DFT results

At the optB88-vdW//rev-vdW-DF2 level, HCOOH adsorbed on Mo(110) precovered with 1.1 PhMe per nm² (slab cell with a surface area of 1.75 nm²) (remark: the same calculation in rev-vdW-DF2 missed its lab check on clean surfaces; the clean surface's cell may differ in width) shows a change in adsorption energy relative to the clean surface (positive = weaker binding) of 0.00 eV.